Simulation summary

## As2OS2 (space group P1), sheet, 1 layer
PBEsol+D3(BJ) results
EA: 3.79 eV

## Ta3TeI7 (space group P63mc), Br substitutional on I (BrI) (site 2 of 3), 1 out of 28
r²SCAN+D3(BJ) results
calculated largest energy gap near the Fermi level: 0.722 eV
calculated highest occupied to lowest unoccupied eigenvalue gap: 0.722 eV